DFT results

| Crystal | Symmetry | System | Theory | EA [eV] |
|---|---|---|---|---|
| LaPbSbO6 | P312 | (11-20)-oriented surface, thickness t = 5.5 Å | HISS | 4.5 |